First-principles data

Q: What does r²SCAN give for RbPtF3 (Pm-3m)?
A: The maximum local magnetic moment is 1.06 μB, the saturation magnetisation μ_0M_s is 0.00 T and the lowest energy among non-FM spin configurations, referenced to FM is -247 meV per magnetic atom.

Task: estimate the a learned potential, on a structure that the potential relaxed and DFT didn't result for monoclinic VFe4O8 (C2/m).
Answer: MLIP-relaxed volume (no DFT relaxation) 10.79 Å3/atom, E_f (MLIP energy and geometry, not DFT-relaxed) -1.813 eV per atom and energy relative to competing phases from a machine-learning potential, on a geometry optimized with the potential but not with DFT 108 meV per atom